Computed values

Calculations on YWN3 [Cmcm] (at 300 K) with r2SCAN meta-GGA yield a lattice heat conductivity of 15 W/m-K, an isotopically pure κ_ph of 15 W/m-K, a lattice thermal conductivity including grain-boundary scattering (100 nm grains) of 8.9 W/m-K, a phonon thermal diffusivity D_ph of 6.8 mm²/s, a volumetric heat capacity at constant volume of 2.23 MJ/(m³ K) and an anharmonic linewidth/frequency (heat-capacity-weighted, %) of 1.3. With HSE06 with spin–orbit coupling, we obtain for electrons in orthorhombic-I ZrO2 [Pbca] a Seebeck coefficient S at T = 600 K and doping concentration 1e+18 cm⁻³ of -684 μV K⁻¹, a Seebeck coefficient S at T = 600 K and doping concentration 1e+19 cm⁻³ of -486 μV K⁻¹, a Seebeck coefficient S at T = 600 K and doping concentration 1e+20 cm⁻³ of -293 μV K⁻¹ and a Seebeck coefficient S at T = 600 K and doping concentration 1e+21 cm⁻³ of -126 μV K⁻¹. Calculations on ω-WB2 with r2SCAN meta-GGA yield a maximum phonon frequency of 935 cm^-1, an average phonon wavenumber of 480 cm^-1, a Debye temperature θ_D from the average phonon frequency of 921 K, a largest gap in the phonon spectrum of 184 cm^-1, a zero-point energy correction of 89.3 meV per atom and a specific heat capacity at constant volume c_V (T = 298 K) of 0.234 kJ/(kg K). Calculations on holes in the valence band of monoclinic Y2MgTe4 [C2/m] with HSE06 with spin–orbit coupling yield a Seebeck coefficient S at T = 900 K and doping concentration 1e+18 cm⁻³ of 610 μV K⁻¹, a Seebeck coefficient S at T = 900 K and doping concentration 1e+19 cm⁻³ of 416 μV K⁻¹, a Seebeck coefficient S at T = 900 K and doping concentration 1e+20 cm⁻³ of 231 μV K⁻¹ and a Seebeck coefficient S at T = 900 K and doping concentration 1e+21 cm⁻³ of 81 μV K⁻¹.